First-principles data

transition-state theory on r2SCAN+rVV10 (no better than guessing on published processes) run on bare Mo(110) versus dried amorphous SiO2, with strained, exposed Si and 1.4 free OH per nm², initial uptake of Mo(CO)6 with no inhibitor, precursor supplied at 10 Pa (remark: this method missed its lab check on sticking probabilities; first steps on ideal surfaces, not a film's selectivity; one patch of a glass that a learned potential made; the slab has a lower form; this approach missed its lab check on selectivity; uptake on Mo(110) may be too high) finished: log10 of the uptake rate on Mo(110) over that on dried SiO2 (150 °C) = 12.7, log10 of the uptake rate on Mo(110) over that on dried SiO2 (250 °C) = 11.0, log10 of the uptake rate on Mo(110) over that on dried SiO2 (350 °C) = 9.8